DFT results

rutile GeO2 (P42/mnm), N on O's site, charge -1, no free-carrier scattering, 1e20 defects/cm³, averaged over directions
functional: r2SCAN + T-matrix and Boltzmann transport
remark: this method missed its lab check on dopants that give free carriers; the defect's scattering is probably a little low
lattice thermal conductivity at 300 K (with only the defect's force-constant change): 51.2 W/(m K)

the reaction CNH* → CN* + H* on Si-terminated C49-TiSi2(021) (axes a < c < b)
functional: optB88-vdW//rev-vdW-DF2
remark: the same calculation in rev-vdW-DF2 missed its lab check
activation barrier from the adsorbed reactant: 1.01 eV